Simulation summary

Calculations on MgGaIO6 (P-31c) with DFT-r2SCAN yield a splitting of the top two valence bands of 0.00 eV. With DFT-r2SCAN, we obtain for BaTa2V2O11 (R-3m) a splitting of the top two valence bands of 0.08 eV. With DFT-r2SCAN, we obtain for Rb2Al2Sb2O7 (No. 164) a splitting of the top two valence bands of 0.06 eV. Calculations on AcNpO5 (Immm) with DFT-r2SCAN yield a splitting of the top two valence bands of 0.12 eV. Calculations on AgAl2O2(AsO4) (No. 15) with DFT-r2SCAN yield a splitting of the top two valence bands of 0.00 eV. With DFT-r2SCAN, we obtain for Cs2TiO(P2O7) (No. 62) a splitting of the top two valence bands of 0.00 eV. Calculations on PN2H (P212121) with DFT-r2SCAN yield a splitting of the top two valence bands of 0.34 eV. Calculations on RbTlBeBr4 (No. 11) with r2SCAN+rVV10 yield a splitting of the top two valence bands of 0.00 eV. Calculations on Cs2SiB4S9 (No. 5) with r2SCAN+rVV10 yield a splitting of the top two valence bands of 0.31 eV. With r2SCAN+rVV10, we obtain for KTl2PaBr8 (No. 10) a splitting of the top two valence bands of 0.37 eV. Calculations on C6HF3N4 (No. 19) with r2SCAN+rVV10 yield a splitting of the top two valence bands of 0.00 eV. With r2SCAN+rVV10, we obtain for Cs3RbCd2Cl8 (P-3m1) a splitting of the top two valence bands of 0.00 eV. Calculations on RaAl2Se4 (No. 97) with r2SCAN+rVV10 yield a splitting of the top two valence bands of 0.00 eV. With DFT-r2SCAN, we obtain for Na4Be3O5 (C2/c) a splitting of the top two valence bands of 0.05 eV. Calculations on LiDyRhSb (No. 216) with DFT-r2SCAN yield a splitting of the top two valence bands of 0.23 eV. With r2SCAN+rVV10, we obtain for Sr2HfSe4 (No. 55) a splitting of the top two valence bands of 0.31 eV. Calculations on AuGeAs (No. 5) with DFT-r2SCAN yield a splitting of the top two valence bands of 1.16 eV. With r2SCAN+rVV10, we obtain for PbC2O4·2H2O (Pnma) a splitting of the top two valence bands of 0.00 eV. With r2SCAN+rVV10, we obtain for Fr3Cu3As2 (No. 166) a splitting of the top two valence bands of 0.12 eV. With r2SCAN+rVV10, we obtain for RbPaSeS2 (P4/mmm) a splitting of the top two valence bands of 0.00 eV. Calculations on CsTlCaBr6 (P312) with r2SCAN+rVV10 yield a splitting of the top two valence bands of 0.00 eV. With DFT-r2SCAN, we obtain for Hg2Zn2O2(SeO4)2·H2O (No. 57) a splitting of the top two valence bands of 0.00 eV. Calculations on KLi3PbO4 (No. 2) with DFT-r2SCAN yield a splitting of the top two valence bands of 0.01 eV. With r2SCAN+rVV10, we obtain for tristrontium diarsenide (No. 122) a splitting of the top two valence bands of 0.00 eV.